ordered AgGa0.5Al0.5Te0.0625Se1.9375 (space group P1) was studied in HSEsol, where its computed Eg (with SOC) equals 1.69 eV, its calculated density equals 5.44 g/cm³ and its E_hull (compound itself excluded from the hull) equals 4 meV/atom. ordered Mg0.25Cd0.5Zn0.25Te0.9375S0.0625 (space group P1) was studied in HSEsol, where its computed Eg (with SOC) equals 1.70 eV, its calculated density equals 5.29 g/cm³ and its E_hull (compound itself excluded from the hull) equals 31 meV/atom. Within r²SCANh, ordered MgSn0.9375Ge0.0625P2 (space group I-4) is found to have a computed Eg (with SOC) of 2.28 eV, a calculated density of 3.40 g/cm³ and an E_hull (compound itself excluded from the hull) of 1 meV/atom. Within DFT-HSE06, La8Sc7GaO24 (space group P-1) is found to have a computed Eg (with SOC) of 5.95 eV, a calculated density of 5.97 g/cm³ and an E_hull (compound itself excluded from the hull) of 10 meV/atom. LuBi12Sc11O48 (space group C2) was studied in r²SCANh, where its computed Eg (with SOC) equals 2.52 eV, its calculated density equals 7.25 g/cm³ and its E_hull (compound itself excluded from the hull) equals 28 meV/atom. Within DFT-HSE06, Hf7SiO16 (space group P1) is found to have a computed Eg (with SOC) of 6.09 eV. Pb8BiIn15O40 (space group Cm) was studied in DFT-HSE06, where its computed Eg (with SOC) equals 1.01 eV. Within DFT-HSE06, ordered GaSb0.125P0.875 (space group F-43m) is found to have a computed Eg (with SOC) of 1.44 eV. Zn8Fe4SbO4(PO4)7 (space group P1) was studied in r²SCAN+U, where its computed Eg (with SOC) equals 2.01 eV. Within DFT-HSE06, K16ZrSi7Se8S16 (space group Cm) is found to have a computed Eg (with SOC) of 3.27 eV. Within DFT-HSE06, LuBi15Nb16O64 (space group P1) is found to have a computed Eg (with SOC) of 3.70 eV. Within r²SCANh, Pb24Ti7SnO40 (space group P1) is found to have a computed Eg (with SOC) of 3.35 eV, a calculated density of 7.72 g/cm³ and an E_hull (compound itself excluded from the hull) of 45 meV/atom. Within r²SCANh, Cu24Ta8TeSe31 (space group R3m) is found to have a computed Eg (with SOC) of 2.30 eV, a calculated density of 6.23 g/cm³ and an E_hull (compound itself excluded from the hull) of -1 meV/atom. Within r²SCANh, Sr24GaSb8O3(BO3)7 (space group P-6m2) is found to have a computed Eg (with SOC) of 2.75 eV, a calculated density of 4.37 g/cm³ and an E_hull (compound itself excluded from the hull) of 23 meV/atom. Within HSEsol, In31PSe32S16 (space group Cm) is found to have a computed Eg (with SOC) of 1.70 eV, a calculated density of 4.21 g/cm³ and an E_hull (compound itself excluded from the hull) of 74 meV/atom. Within DFT-HSE06, ordered Ga2Ge0.25Si1.75O7 (space group P1) is found to have a computed Eg (with SOC) of 5.62 eV.